Simulation summary

We ran HSE06 on Ca on Ga's site next to Ti on Ga's site in β-Ga2O3 [C2/m] (charge +1, spin 1/2, on the Ga site with 6 O at a mean 2.00 Å and the Ga site with 6 O at a mean 2.00 Å, about C1 symmetry, nucleus: Ca with 6 O at 2.14 to 2.30 Å, part of the defect, 2.3 Å from the atom with the most spin) (remark: the sign means little, as η is near 1) and found that its eQV_zz/h for ⁴³Ca is -3.89 MHz and its EFG asymmetry parameter η is 0.92.